Calculated properties

Compound & Symmetry & Theory & Average volume per atom [Å³ per atom] \\
\hline
rhombohedral Y$_{8}$GeSe$_{4}$S$_{3}$ & R$\bar{3}$m, No. 166 & r²SCAN & 23 \\